Simulation summary

Q: What does HSE06 on r2SCAN geometries give for an In atom (bonded to 7 O at 2.18 to 2.64 Å) in amorphous In2O3 (defect-free, quenched sample 2) (remark: such values missed their lab check, which had only other elements; a learned potential made the glass)?
A: The quadrupole coupling constant C_Q of ¹¹⁵In is 128 MHz.

Task: estimate the transition-state theory on HSE06-D3(BJ)//r2SCAN+rVV10 result for the reaction O-H* + MoOF4 → O-MoOF3* + HF at a full inhibitor layer of (dimethylamino)trimethylsilane (bound by SiMe3(NMe2) + H* → SiC3H9* + C2H7N; 2.7 per nm²) on amorphous Al2O3 film surface with an areal OH density of 7.2/nm² (at a gas pressure of 10 Pa, in a 1.11 nm² simulation cell) (remark: not checked against measurements; one patch of a glass that a learned potential made; the slab has a lower form; with estimated vibrations).
Answer: activation energy for reaction out of the adsorbed state from the Arrhenius equation at 400 °C 1.10 eV, log10 of the forward rate constant from the adsorbed state (s⁻¹) at 400 °C 5.0, log10 kr (reverse reaction, kr in s⁻¹) at 400 °C 8.2 and lg of the reactive collision probability at the surface at 400 °C -7.1